Formula; Symmetry; Theory; D(E) averaged from about 0.2 eV below to about 0.2 eV above E_F [states/eV per atom]
AlTi3Ni4; No. 229; GGA-PBE; 1.196